Computed values

Ba3Hf2O7 [I4/mmm], Lu substituting for Hf, 1 in 4; PBEsol (remark: doubtful: the moment doesn't fit the electron count, so bands are partly filled on this k-mesh); net μ$_{spin}$ per cell: 0.556 μ_B; maximum site-projected spin moment: 0.124 μ_B